First-principles data

crystal & space group & case & lab value & theory & remark & result \\
\hline
ZrTa5C6 & P-3m1 & - & - & PET-MAD-S 1.6 (machine-learned potential) & - & formation energy -0.8 eV/atom \\
LiAg & R3̄m & - & LiAg (CsCl type, Pm-3m): density 5.99 g/cm³ & GGA-PBE & - & lattice constant a 4.494 Å; cell parameter along the c axis 5.502 Å; volumetric mass density 5.942 g/cm^3; ⟨d_NN⟩ 2.751 Å; average distance from Li to its 8 nearest neighbors 2.752 Å \\
Ni2CuTe4 & Fd-3m & - & - & MACE-MPA-0 (machine-learned potential) & - & compression modulus 64 GPa \\
hexagonal close-packed lutetium & - & - & - & GGA-PBEsol & - & density of states within about 0.2 eV of the Fermi energy 1.638 states/eV per atom; average Fermi velocity 3.048 10⁵ m/s \\
Fe₂PtNi & Pmmm & (110)-oriented surface, 4.2 Å thin film & - & DFT-LDA & doubtful: it includes the strain energy of another functional's geometry & γ_surf 2.7 J/m² \\
MgP₂TiS₆ & C2 & - & - & PBE+rVV10L & not the ground state & magnetization M 0.2 Bohr magnetons per atom \\
B2 RuAl & Pm-3m & - & - & TPSS & - & density of states within about 0.4 eV of the Fermi energy 0.728 states/eV per atom \\
full-Heusler Co₂MnSi & - & (110)-oriented surface, 5.9 Å thin film & bulk Co2MnSi (full-Heusler, Fm-3m): band gap 0 eV (metallic, no gap) & DFT-LDA & - & calculated band gap 0.0 eV \\
RuCo2 & C2/m & - & - & r²SCAN & - & density of states within about 0.2 eV of the Fermi energy 1.045 states/eV per atom; spin polarization ratio near the Fermi energy -18.09 %; largest on-site spin moment 1.801 μ_B \\
Cu₄SnN₄ & P4̄3m & carbon incorporated on the nitrogen sublattice (CN), C doping level: 25% & - & GGA-PBE & - & density of states within about 0.4 eV of the Fermi energy 0.639 states/eV per atom \\
Ru₂CoNiAl₄ & R3̄m & neutral cobalt on the ruthenium site (CoRu), 32-atom cell, μ_i = μ_i(pure element) & - & GGA-PBE & - & defect formation enthalpy ΔH_f 0.3 eV \\
nickel monosilicide & Pmmn & (001)-oriented surface, 9.4 Å thin film & - & r²SCAN & - & density of states within about 0.2 eV of the Fermi energy 0.432 states/eV per atom \\
BaSr3F8 & Pm-3m & neutral Ba interstitial, 24-atom cell, from the pure elements & - & r²SCAN & - & defect formation enthalpy ΔH_f 4.7 eV \\
gold(I) chloride & I4₁/amd & - & - & PBE+D3(BJ) & - & mean clamped-ion dielectric constant 5.547; mean long-wavelength refractive index 2.355 \\
aluminum tantalate & C2/m & (001)-oriented surface, 6.2 Å thin film & - & GGA-PBE & - & ionisation energy 6.8 eV \\
AlN & F-43m & (110) surface, 10.8 Å film & AlN (P63mc): ionisation energy 9.5 eV (air-exposed epitaxial film, unchanged after sputter and anneal, synchrotron ARUPS) & r²SCAN & - & ionisation energy 5.8 eV \\
TaNbC₂ & P6̄m2 & (112̄0)-oriented surface, 7.6 Å thin film & - & SevenNet-l3i5 (machine-learned potential) & - & γ_surf 2.3 J/m² \\
chalcopyrite AgInS2 & I-42d & (110) surface, 4.1 Å film & - & GGA-PBEsol & - & ionisation energy 6.1 eV \\
CuZnS4 & P21/c & (001) surface, 8.9 Å film & - & GGA-PBEsol & - & density of states within about 0.2 eV of the Fermi energy 0.428 states/eV per atom \\
ScSb₃STe₅ & - & 2D slab & - & r²SCAN & - & calculated band gap 0.8 eV \\
TaNbS₂Se₂ & P6̄m2 & neutral missing niobium atom (VNb), 24-atom cell, μ_i = μ_i(pure element) & - & PBE+D3(BJ) & - & defect formation enthalpy ΔH_f 5.9 eV \\
Cu₆TeS₂Se₃ & P3m1 & - & - & r²SCAN & doubtful: it includes the strain energy of another functional's geometry & formation energy -0.2 eV/atom \\
LiCaMg₂ & P4/mmm & (110)-oriented surface, 10.2 Å thin film & - & GGA-PBEsol & doubtful: it includes the strain energy of another functional's geometry & γ_surf 0.6 J/m² \\
HfTiN2 & P4/mmm & - & - & r²SCAN & - & density of states within about 0.4 eV of the Fermi energy 0.403 states/eV per atom \\
ZrScBC₂ & Cmcm & - & - & GGA-PBEsol & - & formation energy -0.7 eV/atom \\
aluminum vanadate & I4̄m2 & - & - & HSE & - & calculated smallest direct gap 1.811 eV \\
Pt2Si & I4/mmm & neutral H interstitial, 24-atom cell, Si-rich & - & SevenNet-l3i5 (machine-learned potential) & doubtful & defect formation enthalpy ΔH_f 1.4 eV \\
NaCrSSe & R3m & (112̄0)-oriented surface, 3.7 Å thin film & - & CHGNet 0.3.0 (machine-learned potential) & - & γ_surf 0.2 J/m² \\
wurtzite CdO & P63mc & (11-20) surface, 7.3 Å film & - & r²SCAN+D4 & - & ionisation energy 6.1 eV \\
InGa₃Se₄ & P3m1 & chlorine incorporated on the selenium sublattice (ClSe) (site 3 of 4), 1 of 16 replaced & - & PBE+rVV10L & doubtful: the moment doesn't fit the electron count, so bands are partly filled on this k-mesh & cell spin magnetic moment 0.556 μ_B; largest on-site spin moment 0.044 μ_B \\
Zr₂NbSiN₂ & Cm & - & - & PET-MAD-S 1.6 (machine-learned potential) & - & cell volume per atom 15 Å^3/atom \\
Ga3P2Sb & Imm2 & (010) surface, 18.2 Å film & - & r²SCAN+rVV10 & - & electron affinity 4.1 eV \\